Dissolved Y in CoSi2 [Fm-3m] (rich limits set by the pure elements or spontaneous vacancies, ignoring other compounds) was studied in r²SCAN (remark: this method missed its lab check; this route is in doubt), where its equilibrium activation energy for diffusion by the Co vacancy mechanism, relative to its most stable site (Co-rich limit) equals 5.60 eV and its equilibrium activation energy for diffusion by the Co vacancy mechanism, relative to its most stable site (Si-rich limit) equals 2.52 eV.